DFT results

Q: What does hybrid DFT (HSE06) give for the Co-B pair (Co_i–B_Si) in diamond cubic Si [Fd-3m] (charge 0, spin 1, about C3v symmetry, nucleus: Si with 4 Si at 2.35 to 2.36 Å, 4.54 Å from the atom with the most spin, mean of 3 alike)?
A: The net unpaired spin inside the atomic Voronoi polyhedron is 0.005 electrons, the site-projected net spin of s character (PAW sphere) is 0.001 electrons and the p-orbital spin population in the atom's PAW sphere is 0.002 electrons.

Q: What does hybrid DFT (HSE06) give for interstitial O in HfO2 [Pca21] (charge +1, spin 1/2, about C1 symmetry, nucleus: Hf with 8 O at 2.04 to 2.30 Å, 2.19 Å from the atom with the most spin) (remark: this charge is never the stable one; the electron may be partly the host's own)?
A: The net unpaired spin inside the atomic Voronoi polyhedron is -0.008 electrons, the p-orbital spin population in the atom's PAW sphere is -0.001 electrons and the atomic d spin population ρd (PAW sphere) is -0.007 electrons.